{"formula": "V₂Rh intermetallic", "sg": "I4/mmm", "xc": "SevenNet-0 (machine-learned potential)", "formation enthalpy [eV atom⁻¹]": -0.38}